Computed values

orthorhombic TiGa4 in Cmcm | r²SCAN | net spin moment: 0.00 μB/atom
tetragonal Ra2BeF6 in I4/mmm | r2SCAN0 | net spin moment: 0.00 μB/atom